First-principles data

Ag(111) on N-ended Ti3AlN(111) (antiperovskite structure)
functional: r2SCAN+rVV10
ideal work of separation: 1.93 J/m^2
work of adhesion (limited to the metal's work of cohesion): 1.93 J/m^2
equilibrium wetting angle θ_eq: 56 deg
interfacial distance: 1.76 Å

hexagonal LaCu₂(101̄0) on rhombohedral AlF₃(101̄4)
functional: r2SCAN+rVV10
remark: this method failed a lab check: work of separation
ideal work of separation: 0.97 J/m^2